In$_{4}$AuAg in I422 was studied in SG4, where its average volume per atom equals 21.6 Å3/atom. Within HSE06 hybrid DFT, a neutral Se vacancy (V$_{Se}$) in CoTi$_{3}$Zr$_{3}$Se$_{2}$ in P31m (27-atom cell, from the pure elements) (remark: doubtful: it includes the strain energy of another functional's geometry) is found to have a defect formation energy of 4.99 eV. Within SCAN, AlB2-type yttrium diboride is found to have a near-Fermi-level density of states (DOS, window half-width ≈ 0.4 eV) of 0.285 states/eV per atom. MoLuO$_{4}$ in C2/c was studied in HSE06 hybrid DFT, where its max. atomic spin moment m$_{s}$ equals 0.566 Bohr magnetons.